Compound & Symmetry & Theory & Remark & Energy of mixing from Bi2O3 and Sb2O3 in the Pccn structure [meV/atom] \\
\hline
Bi7SbO12 & P1 & r2SCAN+D3(BJ) & doubtful: it includes the strain energy of another functional's geometry & -2.7 \\
BiSb3O6 & Pc, no. 7 & DFT (LDA) & doubtful: it includes the strain energy of another functional's geometry & -5.798 \\